Within DFT-r2SCAN, NbV3Cr4Al4 [P-3m1] is found to have a Young's modulus of 208 GPa.
Cu3FeO9Rh4 [#187] was studied in r2SCAN+U, where its Young's modulus equals 139 GPa.
AgFe2NaS4 [#7] was studied in DFT-r2SCAN, where its Young's modulus equals 35 GPa.
Zn7Fe22O40 [P1] was studied in r2SCAN+U, where its Young's modulus equals 189 GPa.